At the r²SCAN with HSE06 band edges level, the point defect F_O in B-Nb₂O₅ (C2/c) (site 8f at 0.11 0.45 0.97, in the growth that favours it most) (remark: further charges may be stable) shows an energy of defect formation with the Fermi level at the gap centre of -1.24 eV. According to r²SCAN+rVV10, AuIrF₆ (P1̄) has an electric field gradient (EFG) V_zz at gold nuclei of -18.4 ×10²¹ V/m², a quadrupole asymmetry parameter for gold of 0.38, a magnitude of e²qQ/h at the Au site of 244 MHz, an Au NQR frequency ν_NQR (highest line) of 125 MHz, an electric field gradient (EFG) V_zz at iridium nuclei of -27.9 ×10²¹ V/m² and a quadrupole asymmetry parameter for iridium of 0.77. According to r²SCAN with spin–orbit coupling, Pd₆PtAg (P4/mmm) has a m_L(Pt) with spins along the c direction of 0.160 Bohr magnetons and an orbital moment μ_L of Pt for spins parallel to the a axis of 0.245 Bohr magnetons. According to r²SCAN+rVV10, La₆CSb₂ (Fm3̄m) has an enthalpy of formation of -0.71 eV/atom. According to r²SCAN with spin–orbit coupling, PbMn₂SnO₆ (R3) has a magnetocrystalline anisotropy coefficient of 0.0057 MJ/m³ and a magnetocrystalline anisotropy (MCA) of 0.0022 meV per magnetic atom. According to r²SCAN, amorphous Fe₀.₆₈B₀.₂₂Mo₀.₁ (remark: a learned potential made the glass; the density missed its lab check) has a mean coordination by solid-angle shells of 12.145 and a mean bond length by solid-angle shells of 2.492 Å. At the r²SCAN with HSE06 band edges level, the point defect Mo_V in V₂Te₂O₉ (P2₁/c) (site 4e at -0.0 0.25 0.04, in the growth that favours it most) (remark: further charges may be stable) shows an energy of defect formation with the Fermi level at the gap centre of -0.59 eV. At the r²SCAN level, SrMgPt2Ga2 (P-3m1) shows a T_lum (film thickness 10 nm) of 36 %. According to r²SCAN with HSE06 band edges, the point defect Bi_C in diamond (C) (in the growth that favours it most) has an energy of defect formation with the Fermi level at the gap centre of 18.88 eV. According to HSE06, Ce₂O₂BrCl (P4mm) has a computed energy band gap of 3.28 eV. According to r²SCAN, BaAu₂O₂ (I4₁/amd) has a magnitude of e²qQ/h at the Au site of 517 MHz and an Au NQR frequency ν_NQR (highest line) of 287 MHz. At the r²SCAN+rVV10 shifted to the HSE06 gap level, CsLiReBr₆ (P3̄1c) shows a direct optical absorption onset E_onset at 10 μm⁻¹ of 3.74 eV.